DFT results

Q: What does r2SCAN+U+rVV10 give for CsK₂MnCl₅ (I4/mcm)?
A: The Neel temperature is 2.4 K, the mean field temperature is 3.3 K, the Curie Weiss temperature is -3.3 K, the magnon bandwidth is 0.34 meV, the fastest magnon speed is 0.22 km/s and the slowest magnon speed is 0.18 km/s.